compound & space group & system & functional & electron work function [eV] \\
\hline
ordered Ta0.5Nb0.5C & - & (110) surface slab, ≈11-Å-thick layer, film plane {100} in the underlying cubic frame, outermost Nb exchanged for W & PW91 & 3.75 \\
nickel monoboride (100) surface & Cmcm, #63 & thickness t = 8.7 Å & DFT-PBEsol & 5.04 \\
ordered NbAs0.5P0.5 (010) surface & Pc, #7 & thickness t = 4.8 Å & DFT-PBEsol & 4.77 \\
MoGeSi & I4mm & (100) surface, 6.6 Å film & DFT-PBE & 4.62 \\
TaNbN2 & - & (010) film, about 12 Å thick (on the ordered crystal's own axes), with C for the outermost N & DFT (LDA) & 4.87 \\
Au & - & (111) film, about 7 Å thick, with Pd for the outermost Au & MS2 & 5.19 \\
Si3C & - & (11-20) film, about 8 Å thick, with Sn for the outermost Si & DFT (LDA) & 4.30 \\
In2BPSb2 & P3m1 & (11-20) surface, 6.3 Å film & DFT-PBE & 4.13 \\